Simulation summary

LaPS (space group Pnma, orthorhombic), at 600 kelvin by DFT-r2SCAN (remark: metallic, and in good metals electrons carry most of the heat; the lattice part leaves out scattering by electrons, so may be too high) → κ_L ∥ a (within one 100 nm grain) 1.2 W/(m K), b-axis lattice thermal conductivity of a single 100 nm grain 3.9 W/(m K), intragrain lattice thermal conductivity along c for a grain size of 100 nm 2.7 W/(m K)
MgS (space group R3m, rhombohedral), at 300 kelvin by DFT-r2SCAN → κ_L ∥ a (within one 100 nm grain) 17 W/(m K), b-axis lattice thermal conductivity of a single 100 nm grain 17 W/(m K), intragrain lattice thermal conductivity along c for a grain size of 100 nm 14 W/(m K)
NaLi₂AcBi₂ (space group P3̄m1, trigonal), at 600 kelvin by r2SCAN+rVV10 → κ_L ∥ a (within one 100 nm grain) 1.6 W/(m K), b-axis lattice thermal conductivity of a single 100 nm grain 1.6 W/(m K), intragrain lattice thermal conductivity along c for a grain size of 100 nm 1.0 W/(m K)
SrTa2O6 (space group C2/m), at 300 K by DFT-r2SCAN → κ_L ∥ a (within one 100 nm grain) 3.4 W/(m K), b-axis lattice thermal conductivity of a single 100 nm grain 7.4 W/(m K), intragrain lattice thermal conductivity along c for a grain size of 100 nm 2.7 W/(m K)
matlockite-type BaClF (space group P4/nmm), at 600 K by DFT-r2SCAN → κ_L ∥ a (within one 100 nm grain) 1.4 W/(m K), b-axis lattice thermal conductivity of a single 100 nm grain 1.4 W/(m K), intragrain lattice thermal conductivity along c for a grain size of 100 nm 0.92 W/(m K)
Mg₃₀CdZnO₃₂ (space group P4/mmm, tetragonal), at 300 kelvin by DFT-r2SCAN → κ_L ∥ a (within one 100 nm grain) 9.7 W/(m K), b-axis lattice thermal conductivity of a single 100 nm grain 9.7 W/(m K), intragrain lattice thermal conductivity along c for a grain size of 100 nm 9.2 W/(m K)
β-RuP₄, at 300 kelvin by DFT-r2SCAN → κ_L ∥ a (within one 100 nm grain) 13 W/(m K), b-axis lattice thermal conductivity of a single 100 nm grain 13 W/(m K), intragrain lattice thermal conductivity along c for a grain size of 100 nm 12 W/(m K)
CaLaBiFeO₆ (space group Pc, monoclinic), at 300 kelvin by r2SCAN+U → κ_L ∥ a (within one 100 nm grain) 1.6 W/(m K), b-axis lattice thermal conductivity of a single 100 nm grain 1.5 W/(m K), intragrain lattice thermal conductivity along c for a grain size of 100 nm 1.6 W/(m K)
ErAgTe₂ (space group P4̄2₁m, tetragonal), at 300 kelvin by r2SCAN+rVV10 → κ_L ∥ a (within one 100 nm grain) 0.96 W/(m K), b-axis lattice thermal conductivity of a single 100 nm grain 0.96 W/(m K), intragrain lattice thermal conductivity along c for a grain size of 100 nm 0.71 W/(m K)
CsMgBr₃ (space group P6₃/mmc, hexagonal), at 300 kelvin by r2SCAN+rVV10 → κ_L ∥ a (within one 100 nm grain) 0.42 W/(m K), b-axis lattice thermal conductivity of a single 100 nm grain 0.42 W/(m K), intragrain lattice thermal conductivity along c for a grain size of 100 nm 1.9 W/(m K)
YWN₃ (space group P2₁/m, monoclinic), at 300 kelvin by DFT-r2SCAN → κ_L ∥ a (within one 100 nm grain) 3.6 W/(m K), b-axis lattice thermal conductivity of a single 100 nm grain 9.4 W/(m K), intragrain lattice thermal conductivity along c for a grain size of 100 nm 4.2 W/(m K)
NaLiNi(PO₄)F (space group P2₁/c, monoclinic), at 600 kelvin by r2SCAN+U → κ_L ∥ a (within one 100 nm grain) 1.4 W/(m K), b-axis lattice thermal conductivity of a single 100 nm grain 1.6 W/(m K), intragrain lattice thermal conductivity along c for a grain size of 100 nm 1.6 W/(m K)
BaTeO₄ (space group P2₁/c, monoclinic), at 600 kelvin by DFT-r2SCAN → κ_L ∥ a (within one 100 nm grain) 0.90 W/(m K), b-axis lattice thermal conductivity of a single 100 nm grain 1.4 W/(m K), intragrain lattice thermal conductivity along c for a grain size of 100 nm 0.75 W/(m K)
Mg₂RhIrO₆ (space group R3, rhombohedral), at 300 kelvin by DFT-r2SCAN → κ_L ∥ a (within one 100 nm grain) 6.2 W/(m K), b-axis lattice thermal conductivity of a single 100 nm grain 6.2 W/(m K), intragrain lattice thermal conductivity along c for a grain size of 100 nm 7.2 W/(m K)
HfTi₂Ni₃PdAs₄ (space group Pm, monoclinic), at 300 kelvin by DFT-r2SCAN (remark: metallic, and in good metals electrons carry most of the heat; the lattice part leaves out scattering by electrons, so may be too high) → κ_L ∥ a (within one 100 nm grain) 2.0 W/(m K), b-axis lattice thermal conductivity of a single 100 nm grain 3.3 W/(m K), intragrain lattice thermal conductivity along c for a grain size of 100 nm 2.7 W/(m K)
Ba2CuIrO6 (space group I4/m), at 300 K by DFT-r2SCAN → κ_L ∥ a (within one 100 nm grain) 3.0 W/(m K), b-axis lattice thermal conductivity of a single 100 nm grain 3.0 W/(m K), intragrain lattice thermal conductivity along c for a grain size of 100 nm 1.9 W/(m K)
Sr₂CuZn₂P₃ (space group P6₃/mmc, hexagonal), at 300 kelvin by DFT-r2SCAN → κ_L ∥ a (within one 100 nm grain) 4.8 W/(m K), b-axis lattice thermal conductivity of a single 100 nm grain 4.8 W/(m K), intragrain lattice thermal conductivity along c for a grain size of 100 nm 2.2 W/(m K)
tetragonal FeCr₂O₄, at 300 kelvin by r2SCAN+U → κ_L ∥ a (within one 100 nm grain) 9.9 W/(m K), b-axis lattice thermal conductivity of a single 100 nm grain 9.9 W/(m K), intragrain lattice thermal conductivity along c for a grain size of 100 nm 9.5 W/(m K)
Na₃Fe(PO₄)₂ (space group C2/c, monoclinic), at 300 kelvin by r2SCAN+U → κ_L ∥ a (within one 100 nm grain) 1.9 W/(m K), b-axis lattice thermal conductivity of a single 100 nm grain 1.8 W/(m K), intragrain lattice thermal conductivity along c for a grain size of 100 nm 1.5 W/(m K)
Ba₂B₂O₅ (space group P2₁/c, monoclinic), at 300 kelvin by DFT-r2SCAN → κ_L ∥ a (within one 100 nm grain) 1.4 W/(m K), b-axis lattice thermal conductivity of a single 100 nm grain 1.2 W/(m K), intragrain lattice thermal conductivity along c for a grain size of 100 nm 1.0 W/(m K)
AgMnIn₄S₈ (space group R3m, rhombohedral), at 300 kelvin by DFT-r2SCAN (remark: metallic, and in good metals electrons carry most of the heat; the lattice part leaves out scattering by electrons, so may be too high) → κ_L ∥ a (within one 100 nm grain) 1.4 W/(m K), b-axis lattice thermal conductivity of a single 100 nm grain 1.4 W/(m K), intragrain lattice thermal conductivity along c for a grain size of 100 nm 1.3 W/(m K)
KCuTe (space group P6₃/mmc, hexagonal), at 300 kelvin by r2SCAN+rVV10 → κ_L ∥ a (within one 100 nm grain) 2.8 W/(m K), b-axis lattice thermal conductivity of a single 100 nm grain 2.8 W/(m K), intragrain lattice thermal conductivity along c for a grain size of 100 nm 0.83 W/(m K)
Mg₂InSbN₄ (space group Pmn2₁, orthorhombic), at 600 kelvin by DFT-r2SCAN → κ_L ∥ a (within one 100 nm grain) 14 W/(m K), b-axis lattice thermal conductivity of a single 100 nm grain 6.0 W/(m K), intragrain lattice thermal conductivity along c for a grain size of 100 nm 9.1 W/(m K)
Sn₃O₄ (space group P4₂/mbc, tetragonal), at 600 kelvin by DFT-r2SCAN → κ_L ∥ a (within one 100 nm grain) 1.8 W/(m K), b-axis lattice thermal conductivity of a single 100 nm grain 1.8 W/(m K), intragrain lattice thermal conductivity along c for a grain size of 100 nm 3.5 W/(m K)